When K4O5Te (No. 79) is calculated with DFT-r2SCAN, the oxygen 2p occupation number per atom is 5.1 and the centre of gravity of the occupied O 2p states with respect to the top of the valence band is -1.72 eV. When AsCCuNa3O7 (No. 11) is calculated with r2SCAN+U, the copper 3d occupation number per atom is 9.2, the centre of gravity of the occupied Cu 3d states with respect to the top of the valence band is -3.05 eV, the carbon 2p occupation number per atom is 1.4, the centre of gravity of the occupied C 2p states with respect to the top of the valence band is -5.93 eV, the arsenic 4s occupation number per atom is 0.5 and the centre of gravity of the occupied As 4s states with respect to the top of the valence band is -8.51 eV. We ran DFT-r2SCAN on La2RhTl8 (No. 123) and found that its lanthanum 5d occupation number per atom is 2.3, its barycentre of the filled part of the La 5d band referenced to the Fermi energy is -2.23 eV, its lanthanum 4f occupation number per atom is 0.1, its barycentre of the filled part of the La 4f band referenced to the Fermi energy is -1.29 eV, its rhodium 4d occupation number per atom is 8.4 and its barycentre of the filled part of the Rh 4d band referenced to the Fermi energy is -1.93 eV. When Nb2P4O15 (P21) is calculated with DFT-r2SCAN, the niobium 4d occupation number per atom is 2.6, the centre of gravity of the occupied Nb 4d states with respect to the top of the valence band is -3.06 eV, the phosphorus 3p occupation number per atom is 1.1, the centre of gravity of the occupied P 3p states with respect to the top of the valence band is -5.59 eV, the oxygen 2p occupation number per atom is 4.9 and the centre of gravity of the occupied O 2p states with respect to the top of the valence band is -2.63 eV. We ran DFT-r2SCAN on CaLaPd2P2 (P63/mmc) and found that its lanthanum 5d occupation number per atom is 2.0, its lanthanum 4f occupation number per atom is 0.2, its barycentre of the filled part of the La 4f band referenced to the Fermi energy is -1.84 eV, its palladium 4d occupation number per atom is 9.3, its barycentre of the filled part of the Pd 4d band referenced to the Fermi energy is -3.32 eV and its phosphorus 3p occupation number per atom is 4.0. We ran r2SCAN+rVV10 on Sb3SnZn2 (No. 9) and found that its zinc 3d occupation number per atom is 10, its barycentre of the filled part of the Zn 3d band referenced to the Fermi energy is -6.95 eV, its tin 5s occupation number per atom is 1.4, its barycentre of the filled part of the Sn 5s band referenced to the Fermi energy is -7.58 eV, its tin 5p occupation number per atom is 2.4 and its antimony 5s occupation number per atom is 1.7. We ran DFT-r2SCAN on Pd15SbSn4 (No. 123) and found that its palladium 4d occupation number per atom is 9.4, its barycentre of the filled part of the Pd 4d band referenced to the Fermi energy is -3.06 eV, its tin 5s occupation number per atom is 1.4, its barycentre of the filled part of the Sn 5s band referenced to the Fermi energy is -7.84 eV, its tin 5p occupation number per atom is 2.4 and its barycentre of the filled part of the Sn 5p band referenced to the Fermi energy is -4.52 eV. When Ir11Zn6B5 (Pmm2) is calculated with DFT-r2SCAN, the iridium 5d occupation number per atom is 8.1, the barycentre of the filled part of the Ir 5d band referenced to the Fermi energy is -3.38 eV, the zinc 3d occupation number per atom is 10, the barycentre of the filled part of the Zn 3d band referenced to the Fermi energy is -7.29 eV, the boron 2p occupation number per atom is 2.6 and the barycentre of the filled part of the B 2p band referenced to the Fermi energy is -5.43 eV. We ran DFT-r2SCAN on Mo2Pt (No. 12) and found that its molybdenum 4d occupation number per atom is 5.2, its barycentre of the filled part of the Mo 4d band referenced to the Fermi energy is -2.69 eV, its platinum 5d occupation number per atom is 8.8 and its barycentre of the filled part of the Pt 5d band referenced to the Fermi energy is -4.39 eV. We ran DFT-r2SCAN on Sc3AsSe2 (C2/m) and found that its selenium 4p occupation number per atom is 4.8 and its barycentre of the filled part of the Se 4p band referenced to the Fermi energy is -5.03 eV. When Al3Co2Mg (No. 123) is calculated with DFT-r2SCAN, the cobalt 3d occupation number per atom is 8.1, the barycentre of the filled part of the Co 3d band referenced to the Fermi energy is -1.93 eV, the aluminum 3p occupation number per atom is 2.5 and the barycentre of the filled part of the Al 3p band referenced to the Fermi energy is -3.98 eV. We ran DFT-r2SCAN on In3N3Y2Zr4 (No. 15) and found that its indium 5p occupation number per atom is 2.3, its barycentre of the filled part of the In 5p band referenced to the Fermi energy is -2.64 eV, its nitrogen 2p occupation number per atom is 4.0 and its barycentre of the filled part of the N 2p band referenced to the Fermi energy is -4.89 eV. When Mo3O12Rb2Th (No. 15) is calculated with DFT-r2SCAN, the rubidium 4p occupation number per atom is 6.0, the centre of gravity of the occupied Rb 4p states with respect to the top of the valence band is -7.75 eV, the thorium 6d occupation number per atom is 1.3, the centre of gravity of the occupied Th 6d states with respect to the top of the valence band is -3.12 eV, the thorium 5f occupation number per atom is 0.6 and the centre of gravity of the occupied Th 5f states with respect to the top of the valence band is -1.94 eV. We ran DFT-r2SCAN on CoCu2Ni8 (No. 12) and found that its cobalt 3d occupation number per atom is 7.7, its barycentre of the filled part of the Co 3d band referenced to the Fermi energy is -3.11 eV, its nickel 3d occupation number per atom is 8.8, its barycentre of the filled part of the Ni 3d band referenced to the Fermi energy is -2.25 eV, its copper 3d occupation number per atom is 9.7 and its barycentre of the filled part of the Cu 3d band referenced to the Fermi energy is -3.09 eV. When Ba2ScWO6 (C2/m) is calculated with r2SCAN+U, the oxygen 2p occupation number per atom is 5.0 and the centre of gravity of the occupied O 2p states with respect to the top of the valence band is -4.24 eV. When Al3Au8In2 (No. 65) is calculated with DFT-r2SCAN, the aluminum 3p occupation number per atom is 2.4 and the barycentre of the filled part of the Al 3p band referenced to the Fermi energy is -4.80 eV. When I6InLiSr2 (No. 146) is calculated with r2SCAN+rVV10, the indium 5s occupation number per atom is 2.0, the centre of gravity of the occupied In 5s states with respect to the top of the valence band is -2.58 eV, the indium 5p occupation number per atom is 1.0, the iodine 5p occupation number per atom is 5.6 and the centre of gravity of the occupied I 5p states with respect to the top of the valence band is -2.02 eV. When Bi2La4Te (No. 122) is calculated with r2SCAN+rVV10, the lanthanum 5d occupation number per atom is 2.2, the barycentre of the filled part of the La 5d band referenced to the Fermi energy is -1.97 eV, the lanthanum 4f occupation number per atom is 0.1, the barycentre of the filled part of the La 4f band referenced to the Fermi energy is -1.62 eV, the bismuth 6s occupation number per atom is 1.5 and the barycentre of the filled part of the Bi 6s band referenced to the Fermi energy is -10.89 eV. We ran r2SCAN+rVV10 on CrN2Se2 (C2/m) and found that its chromium 3d occupation number per atom is 4.7, its barycentre of the filled part of the Cr 3d band referenced to the Fermi energy is -1.84 eV, its nitrogen 2p occupation number per atom is 3.0, its barycentre of the filled part of the N 2p band referenced to the Fermi energy is -6.37 eV, its selenium 4p occupation number per atom is 4.3 and its barycentre of the filled part of the Se 4p band referenced to the Fermi energy is -2.52 eV. When AuBaCrTe3 (No. 11) is calculated with r2SCAN+rVV10, the barium 5p occupation number per atom is 6.0, the centre of gravity of the occupied Ba 5p states with respect to the top of the valence band is -14.07 eV, the gold 5d occupation number per atom is 9.8, the centre of gravity of the occupied Au 5d states with respect to the top of the valence band is -4.58 eV, the chromium 3d occupation number per atom is 4.8 and the centre of gravity of the occupied Cr 3d states with respect to the top of the valence band is -2.74 eV. We ran DFT-r2SCAN on Pb2Pa2S7 (Imm2) and found that its sulfur 3p occupation number per atom is 4.4 and its centre of gravity of the occupied S 3p states with respect to the top of the valence band is -2.56 eV. We ran r2SCAN+rVV10 on Br2O2Pb4S (No. 12) and found that its sulfur 3p occupation number per atom is 4.7, its centre of gravity of the occupied S 3p states with respect to the top of the valence band is -2.03 eV, its bromine 4p occupation number per atom is 5.4 and its centre of gravity of the occupied Br 4p states with respect to the top of the valence band is -2.37 eV. When double perovskite AlH6K2Na is calculated with DFT-r2SCAN, the potassium 3p occupation number per atom is 6.0, the centre of gravity of the occupied K 3p states with respect to the top of the valence band is -13.10 eV, the aluminum 3p occupation number per atom is 2.2, the centre of gravity of the occupied Al 3p states with respect to the top of the valence band is -2.62 eV, the hydrogen 1s occupation number per atom is 1.4 and the centre of gravity of the occupied H 1s states with respect to the top of the valence band is -1.94 eV. We ran DFT-r2SCAN on La2NpS5 (No. 62) and found that its lanthanum 5d occupation number per atom is 1.7, its lanthanum 4f occupation number per atom is 0.2, its centre of gravity of the occupied La 4f states with respect to the top of the valence band is -1.68 eV, its neptunium 6d occupation number per atom is 2.3, its neptunium 5f occupation number per atom is 3.9 and its centre of gravity of the occupied Np 5f states with respect to the top of the valence band is -0.70 eV. We ran DFT-r2SCAN on caesium permanganate (No. 62) and found that its cesium 5p occupation number per atom is 5.9, its centre of gravity of the occupied Cs 5p states with respect to the top of the valence band is -5.08 eV, its manganese 3d occupation number per atom is 4.7, its centre of gravity of the occupied Mn 3d states with respect to the top of the valence band is -3.91 eV, its oxygen 2p occupation number per atom is 4.6 and its centre of gravity of the occupied O 2p states with respect to the top of the valence band is -1.80 eV. When Ce6CoPuTl2 (No. 225) is calculated with DFT-r2SCAN, the plutonium 5f occupation number per atom is 6.0, the barycentre of the filled part of the Pu 5f band referenced to the Fermi energy is -0.74 eV, the cobalt 3d occupation number per atom is 7.9, the barycentre of the filled part of the Co 3d band referenced to the Fermi energy is -2.08 eV, the thallium 6s occupation number per atom is 1.4 and the barycentre of the filled part of the Tl 6s band referenced to the Fermi energy is -6.23 eV. We ran DFT-r2SCAN on Ge2O8ScTa (No. 119) and found that its scandium 3d occupation number per atom is 1.1, its centre of gravity of the occupied Sc 3d states with respect to the top of the valence band is -2.53 eV, its germanium 4s occupation number per atom is 0.5, its centre of gravity of the occupied Ge 4s states with respect to the top of the valence band is -6.87 eV, its germanium 4p occupation number per atom is 0.9 and its centre of gravity of the occupied Ge 4p states with respect to the top of the valence band is -3.91 eV. We ran r2SCAN+rVV10 on C6H18I6N2Pb (No. 14) and found that its nitrogen 2p occupation number per atom is 3.8, its centre of gravity of the occupied N 2p states with respect to the top of the valence band is -8.62 eV, its hydrogen 1s occupation number per atom is 0.6, its centre of gravity of the occupied H 1s states with respect to the top of the valence band is -6.43 eV, its lead 6s occupation number per atom is 2.0 and its centre of gravity of the occupied Pb 6s states with respect to the top of the valence band is -6.94 eV. We ran DFT-r2SCAN on IrRh4Sb3Sr2 (No. 115) and found that its antimony 5p occupation number per atom is 3.6 and its barycentre of the filled part of the Sb 5p band referenced to the Fermi energy is -3.88 eV. We ran DFT-r2SCAN on Cu3Fe (No. 166) and found that its iron 3d occupation number per atom is 6.7, its barycentre of the filled part of the Fe 3d band referenced to the Fermi energy is -2.80 eV, its copper 3d occupation number per atom is 9.8 and its barycentre of the filled part of the Cu 3d band referenced to the Fermi energy is -3.06 eV. We ran r2SCAN+rVV10 on rhombohedral C60 polymer (carbon) and found that its carbon 2p occupation number per atom is 2.9 and its centre of gravity of the occupied C 2p states with respect to the top of the valence band is -6.47 eV. When AlLaNNi (No. 129) is calculated with DFT-r2SCAN, the lanthanum 5d occupation number per atom is 1.6, the barycentre of the filled part of the La 5d band referenced to the Fermi energy is -2.94 eV, the lanthanum 4f occupation number per atom is 0.2, the barycentre of the filled part of the La 4f band referenced to the Fermi energy is -2.39 eV, the nickel 3d occupation number per atom is 8.9 and the barycentre of the filled part of the Ni 3d band referenced to the Fermi energy is -1.91 eV.